reaction Rh(hfac)(CO)2* → Rh(CO)2* + hfac* on Rh(111) precovered with 2.5 CH3 per nm², 1.57 nm² cell, hfac: hexafluoroacetylacetonate / harmonic transition-state theory on RPBE//rev-vdW-DF2 (remark: the barrier may be too high, as the path starts above the reactants' lowest state; the search may have missed a lower arrangement of the layer; may be too fast, as any rise to the separated fragments isn't counted) / decadic logarithm of the forward rate coefficient in s⁻¹ at 200 °C: 6.9 / decadic logarithm of the forward rate coefficient in s⁻¹ at 300 °C: 8.1 / decadic logarithm of the forward rate coefficient in s⁻¹ at 400 °C: 9.0 / log10 of the probability of reaction per impinging gas molecule at 300 °C, provided the layer does not block it: -7.7